DFT results

Within revTPSS, Ga6 Hf1 La3 Sc2 [Cmmm] is found to have a density of states within about 0.4 eV of the Fermi level of 0.667 states/eV per atom.
Al3 Au4 Hf1 [P4/mmm] was studied in r²SCAN, where its volume equals 16.9 Å³/atom.
HfTiZn4 [Pmmm] was studied in SevenNet-l3i5 (machine-learned potential) (remark: without LO-TO splitting), where its highest zone-center phonon equals 238 cm-1.
Li2Ga [Cmcm] (+2% uniaxial strain along [010]) was studied in LDA, where its lowest optical phonon at the zone centre (negative if imaginary) equals 82.08 cm⁻¹.
Within PBEsol, Cr1 Ta4 [R3̄m] is found to have a lowest optical phonon at the zone centre (negative if imaginary) of 125.7 cm⁻¹.
ordered PbSe₀.₈Te₀.₂ [C2/m] (uniaxial [001] strain of -0.75%) was studied in vdW-DF3-opt1, where its theoretical smallest direct gap equals 0.438 eV.
Within r²SCAN, As1 Ga1 Mg1 O1 [Pca2₁] is found to have a formation energy of -1.41 eV/atom.
Pt1 Rh3 [Pm3̄m] was studied in PET-MAD-S 1.6 (machine-learned potential), where its lowest optical phonon at the zone centre (negative if imaginary) equals 156.2 cm⁻¹.